First-principles data

We ran DFT-r2SCAN on a freestanding sheet of ordered In0.5Ga0.5Te (remark: doubtful) and found that its ionization energy is 5.53 eV.
When lead(II) sulfide [Fm-3m] (on the lattice of BaS) is calculated with GLLB-SC, the calculated smallest valence-to-conduction band gap at the same k-point is 2.119 eV. Experimentally, unstrained PbS (rocksalt, Fm-3m) has a smallest direct gap of 0.41 eV (300 K, direct).
We ran PBE+U on calcium lutetium vanadium oxide (CaLuVO4) [Aem2] and found that its formation enthalpy is -3.26 eV per atom.
We ran r2SCAN+rVV10 on SnYPBr [R3m] (on the lattice of LuSnPBr) and found that its density of states N(E) averaged over approximately E_F ± 0.2 eV is 0.917 states/eV per atom and its average Fermi velocity is 1.951 10⁵ m/s.
We ran PW91 on KLaSn2Se6 [P4/mmm] and found that its calculated energy band gap is 0.00 eV.
We ran revPBE on AuBO2 [R-3m] (remark: doubtful) and found that its density of states N(E) averaged over approximately E_F ± 0.2 eV is 0.285 states/eV per atom.
When silicon dioxide [Pccn] is calculated with optB88-vdW, the m_e* is 0.54 m_0. Measurements on SiO2 (amorphous) find an electron mass of 0.5 m_e (film, tunnelling effective mass, thermally grown thin oxide, Fowler-Nordheim tunnelling).
When bismuth selenochloride [Pnma] is calculated with PBE+D3(BJ), the calculated energy band gap is 1.66 eV.